Computed values

At the r2SCAN meta-GGA level, a (001)-oriented rocksalt SnSe surface (Fm-3m, No. 225) (14.9 Å thick layer) shows a theoretical lowest direct bandgap of 0.239 eV. Experiment gives bulk SnSe (orthorhombic, Pnma) a smallest direct gap of 1.2 eV (300 K).

At the HSE06 hybrid DFT level, a (10-10)-oriented hexagonal Sc6PtTe2 surface (P-62m, No. 189) (13.4 Å thick layer) shows a theoretical E_gap of 0.00 eV.

According to MACE-MPA-0 (machine-learned potential), tetragonal MgLa3Y2 (P4/mmm, No. 123) has a ΔEf of -0.01 eV atom⁻¹.

According to r2SCAN meta-GGA, tetragonal Ca2ZrPd9 (P4/mmm, No. 123) has a DOS within ~0.4 eV of EF of 0.584 states/eV per atom.

According to optB88-vdW, cubic V6RhGa (Pm-3, No. 200) has a DOS within ~0.4 eV of EF of 1.153 states/eV per atom.

According to rMS-RPBEl, V7Rh (I4/mmm) has a DOS within ~0.2 eV of EF of 0.882 states/eV per atom.

According to BEEF-vdW, rhombohedral ordered SnCd0.75Hg0.25Se2 (R3m, No. 160) has an alloy formation enthalpy from the R3m parent compounds SnHgSe2 and SnCdSe2 of 0.624 meV atom⁻¹.

At the DFT-LDA level, a (100)-oriented tetragonal CaMgZn2Al surface (I-4m2, No. 119) (12.6 Å thick layer) shows a work function Φ of 3.80 eV.